First-principles data

HSE06 predicts that a H_i-Ti_Mg pair in Mg1 O1 in Fm-3m (charge -1, spin 1, about C3v symmetry, nucleus: Ti with 1 H at 1.69 Å and 6 O at 2.23 to 2.25 Å, part of the defect and with the most spin) (remark: transition-metal guests' couplings missed their lab check; much of the isotropic part may be the PAW potential's error; the orbital term is left out, and may be large) has a ⁴⁷Ti hyperfine matrix eigenvalue with the smallest absolute value of 35.5 MHz, a principal titanium-47 hyperfine parameter of intermediate magnitude of 35.5 MHz, a largest-magnitude principal value of the ⁴⁷Ti hyperfine tensor of 48.0 MHz and a core-polarization contribution to the ⁴⁷Ti isotropic hyperfine coupling of 48.7 MHz.